Calculated properties

Calculations on C22H12S in No. 4 with r²SCAN+rVV10 shifted to the HSE06 gap yield a computed offset of the absorption onset above the band gap of 0.11 eV, a direct absorption onset at α = 10 μm⁻¹ of 2.60 eV, an optical absorption coefficient for vertical transitions at a wavelength of 589 nm of 0.00 per μm and a photovoltaic efficiency limit of a 0.5 μm film from direct optical transitions of 9.1 %.
With r²SCAN+rVV10 shifted to the HSE06 gap, we obtain for Cs2Ac2PaS6 in C2/m a computed offset of the absorption onset above the band gap of 0.05 eV, a direct absorption onset at α = 10 μm⁻¹ of 4.73 eV, an optical absorption coefficient for vertical transitions at a wavelength of 589 nm of 0.00 per μm and a photovoltaic efficiency limit of a 0.5 μm film from direct optical transitions of 13.2 %.